First-principles data

Compound, Symmetry, Method, Remark, Total magnetic moment per atom [μB per atom]
samarium orthoantimonate (SmSbO4), No. 14, r2SCANh, 4f moments left out, 0.00
Cs2HfTe3, No. 63, DFT (r2SCAN), -, 0.00
ordered BeSe0.5S0.5, No. 115, DFT (r2SCAN), -, 0.00
CaTiF5, No. 15, r2SCAN+U, the magnetic order is undecided, 0.14